DFT results

Crystal	Space group	Case	Functional	Remark	Result
Si(111) with each topmost Si atom capped by a single H	-	loss peak (mostly the Si-H stretch of SiH bonded to three Si) in the infrared difference spectrum (after less before, reacting groups only, field normal to the surface, 20 cm-1 line width) of the step Si-H* + Hf(NEtMe)4 → Si-Hf(NEtMe)3* + HNEtMe, 1.2 nm² cell	r2SCAN+rVV10	the product may have lower forms	harmonic wavenumber 2149 cm-1
surface of dried amorphous SiO2, with exposed Si atoms under strain and 1.4 free OH per square nanometre	-	C atom (bonded to 3 H and C) of intact adsorbed EtSH, coverage 0.69 per nm²	r2SCAN ΔSCF on r2SCAN+rVV10 geometries	its lab check passed, but had no case like this; one small patch, and a learned potential made the glass; the surface is metastable, as it has a lower form; at best metastable, as a reacted form is lower	core-level C 1s binding energy (from the vacuum level of the adsorbate-free surface, calibrated to one measured line) 291.34 eV
InGaZnO4 in a low-density amorphous state at 5.24 g/cm³	-	Zn atom (bonded to 4 O; 3.44 Å from the defect) at interstitial H (charge -1; as H on metal; nearest metals Zn at 1.6 Å, Zn at 1.7 Å, In at 3.3 Å, Zn at 3.4 Å and Zn at 3.4 Å)	HSE06 on r2SCAN geometries	such values missed their lab check; a learned potential made the glass; usually not the lowest form at this charge	quadrupole coupling C_Q of ⁶⁷Zn -19.0 MHz
Si4O5N2 with an amorphous structure	-	one HF molecule, at one cell's bottleneck, in a ring of 6 Si, 1 N and 5 O atoms, centred 2.11 Å from the nearest atom of the undisturbed glass, closest contact H to O 1.55 Å	transition-state theory on r2SCAN+rVV10	not checked against measurements; a learned potential made the glass; for the intact gas, which may also react with the glass; uncertain by an order of magnitude or more; a real film may be far more permeable	log10 of the permeability in mol/(m s Pa) (that cell's, dilute gas, 200 °C) -20.3; log10 of the permeability in mol/(m s Pa) (that cell's, dilute gas, 400 °C) -18.7; log10 of the permeability in mol/(m s Pa) (that cell's, dilute gas, 900 °C) -17.0
Σ73 (830)[001] symmetric tilt grain boundary in fcc Ir	-	-	LAK + Landauer transport	the same calculation in r2SCAN missed its lab check	specific resistance 0.783 fΩ m²; mean electron reflection probability 61.3 %; Landauer conductance per area 0.7820 ×10¹⁵ S/m²
C–Rh pair (neutral atoms, isolated)	-	lowest electronic state found, head-on collision, by centre-of-mass energy	scalar-relativistic MP2	not checked against measurements	distance of closest approach (at 3000 eV) 0.2617 Å
otherwise H-covered Si(001)-2×1 with rebonded SB steps	-	reaction CH3* + H* → CH4(g) (recombinative desorption) at two neighbouring rebonded atoms at a step's foot (Ge-CH3 and Ge-H), 4.73 nm² cell	transition-state theory on HSE06-D3(BJ)//r2SCAN+rVV10	r2SCAN+rVV10 missed its lab check on barriers; a state with two lone dangling bonds may have a lower, spin-polarized form	log10 of the rate constant of crossing the barrier in s⁻¹ (400 °C) -5.2; log10 of the rate constant of crossing the barrier in s⁻¹ (600 °C) -1.0; log10 of the rate constant of crossing the barrier in s⁻¹ (800 °C) 1.7; log10 of the rate constant of crossing the barrier in s⁻¹ (1000 °C) 3.5
H interstitial in amorphous In-Ga-O (In:Ga = 1:1)	-	-	HSE06	a learned potential made the glass; not checked against measurements; the RPA puts such levels lower in energy	standard deviation over sites of the transition level (+1/-1, counting only the hydride at -1) 0.16 eV
the reaction Mo(NH2)I3* → Mo(NH)I3* + H* on Mo/N-terminated β-Mo2N(001)	-	-	harmonic transition-state theory on r2SCAN+rVV10//rev-vdW-DF2	the same calculation in rev-vdW-DF2 missed its lab check on barriers; the program warned about an electronic state; close to its periodic image, so may depend on the cell's size; may include the slab's own magnetism	log10 of the forward rate constant in s⁻¹ (200 °C) 0.0; log10 of the forward rate constant in s⁻¹ (300 °C) 2.4; log10 of the forward rate constant in s⁻¹ (400 °C) 4.1
V_O + 2 H near the a-HfO2/a-InGaZn4O7 interface	-	0.6 Å into the amorphous InGaZn4O7 from interface 1	HSE06	one site in one model; the passivant doesn't stay bonded at the defect	net spin moment (charge state +4) 0.00 μB
initially bare NiAl(110), after adsorbing 17.3 O per nm²	-	reaction 1/2 O2(g) → O(surface), 0.92 nm² cell	r2SCAN+rVV10	this method missed its lab check; a rebuilt layer, which a real surface needn't reach; r2SCAN+rVV10's magnetism here may be an artefact	mean reaction energy (from zero up to this coverage) -4.17 eV; mean reaction energy (from 13.0 per nm² up to this coverage) -4.59 eV
amorphous oxide of In and Ga in the atomic ratio 3:1	-	O atom (bonded to 3 In; 3.97 Å from the defect) at an O vacancy (charge +2; the missing O was bonded to 4 In and 1 Ga; nearest metals Ga at 2.2 Å, In at 2.2 Å, In at 2.4 Å, In at 2.5 Å and In at 2.6 Å)	r²SCAN	such values missed their lab check; a learned potential made the glass; includes a lasting rearrangement of the glass	quadrupole coupling C_Q of ¹⁷O 5.60 MHz; field-gradient asymmetry η 0.20
gaseous n-C4F9	-	name: nonafluorobutyl radical	PBE0-D3(BJ)//ωB97X-D3(BJ)	not checked against measurements	vertical ionization energy 10.26 eV; vertical electron affinity 0.97 eV; anion vertical detachment energy 2.91 eV
CuAl2	I4/mcm	B trapped at a vacancy of Al, B next to 4 Al and 4 Cu, including the vacancy's formation, B taken from B2H6 with release of H2, removed Al referred to the pure element	RPBE on rescaled r2SCAN geometries	not checked against measurements	solution energy (without zero-point energy) 2.10 eV; solution energy (with zero-point energy from r2SCAN) 1.74 eV
gas-phase dissociative ionization e⁻ + SiMe(OEt) → SiMe⁺ + OEt + 2 e⁻	-	-	ωB97M-V//ωB97X-D3(BJ)	not checked against measurements; a structure keeps a stray imaginary mode	thermochemical threshold energy at 0 K 11.50 eV
formation of AlH(CH2)(CH3) and H2O from AlH(CH3)2 and OH via gas-phase abstraction	-	-	ωB97M-V//ωB97X-D3(BJ)	-	reaction enthalpy at 298 K -79.2 kJ/mol; Gibbs energy of reaction at 100 °C and 1 bar -80.3 kJ/mol; Gibbs energy of reaction at 200 °C and 1 bar -81.1 kJ/mol; Gibbs energy of reaction at 300 °C and 1 bar -81.9 kJ/mol; Gibbs energy of reaction at 400 °C and 1 bar -82.8 kJ/mol
clean W(110)	-	reaction MoCl5 → MoCl4* + Cl* at a full inhibitor layer of benzaldehyde (bound by benzaldehyde → C7H5O* + ½ H2; 2.0 per nm²), 1.48 nm² cell	r2SCAN+rVV10	an unconfirmed saddle; other bonds change too; the inhibitors move aside, over an unknown barrier	Bader charge of the reacting Mo atom at the transition state 1.28 e; Bader charge of the reacting Cl atom at the transition state -0.61 e
Ti substituting for Hf at the 180° domain wall on (100) in ferroelectric orthorhombic (Pca2_1) Hf0.5Zr0.5O2	-	with the tetragonal pattern reversed and the polar layers in register, cations ordered in planes that alternate along c, charge 0, defect at (0, 0, 0) of the non-polar parent's cell, one defect per 51 Å² of wall	LDA on r2SCAN+rVV10 geometries	not checked against measurements; the wall slides freely from some places; the wall is held partway through a step, so it depends on the defects' spacing	binding energy to the wall (positive if they attract) 0.114 eV
CH3CH2CH2 on tetragonal MoSi2(112) with Si termination	-	-	RPBE//rev-vdW-DF2	the same calculation in rev-vdW-DF2 missed its lab check	formation energy (against CH4(g) and H2(g)) 1.66 eV
aqueous cleavage of the Si-O bond of Si-OH at a corner of the cage Si4O6, whose other corners bear H (a cluster model of SiO2) by H3PO4	-	3 further explicit waters, etchant at 1 mol/L, an alternative to the lowest path found, associative path	ωB97M-V/C-PCM//B3LYP-D4	this method missed its lab check	Gibbs energy barrier at 25 °C (largest rise from the reactants or any minimum reached first) 48.0 kJ/mol
adsorbate-free Cu(111) against model SiOCH (methylated a-SiO2, 2.8 Si-bound CH3 and 1.4 OH per square nanometre)	-	initial uptake of bis(cyclopentadienyl)ruthenium after the inhibitor butanethiol (100 Pa; a layer with a one-molecule gap in each cell wherever it stays), precursor at 10 Pa	transition-state theory on rev-vdW-DF2//r2SCAN+rVV10 (no better than guessing on published processes)	this method missed its lab check on sticking probabilities; first steps on ideal surfaces, not a film's selectivity; one patch of a glass that a learned potential made; the slab may have a lower form; this approach missed its lab check on selectivity; uptake on Cu(111) is rough; uptake on SiOCH may be too low	log10 of the uptake rate on Cu(111) over that on SiOCH (150 °C) -6.4; log10 of the uptake rate on Cu(111) over that on SiOCH (250 °C) -6.0
cubic SiC (3C, F-43m) with 3.12% of the silicon atoms replaced by bismuth (1.5×10²¹ cm⁻³)	-	periodic array of neutral dopants, at the undoped r2SCAN lattice, no spin-orbit coupling	LAK on r2SCAN geometries	not checked against measurements	Fermi level above the conduction band edge (undoped host with as many electrons in jellium) 0.631 eV
the reaction CHC(O)CHC* → CCHCO* + CH* on Mo(110)	-	-	rev-vdW-DF2	not checked against measurements	reaction energy (each species adsorbed separately) -0.55 eV
the gas-phase ion-pair formation e⁻ + Si2H5(NiPr2) → NiPr2⁺ (rearranged) + Si2H5⁻ + e⁻	-	parent molecule: (diisopropylamino)disilane	ωB97M-V//ωB97X-D3(BJ)	not checked against measurements	thermochemical threshold energy at 0 K 6.88 eV